| crystal | space group | functional | result | lab value |
|---|---|---|---|---|
| Fe-Sn compound FeSn4 | Cmme | DFT (r2SCAN) | theoretical density 7.04 g cm⁻³; energy relative to competing phases 242 meV atom⁻¹; E_coh 3.30 eV/atom; total DOS at the Fermi energy 0.54 per eV per atom | - |
| normal spinel magnesium aluminum oxide | - | r2SCAN+U | theoretical density 3.58 g cm⁻³; energy relative to competing phases -41 meV atom⁻¹ | density = 3.59 g/cm³ (cubic, theoretical density) |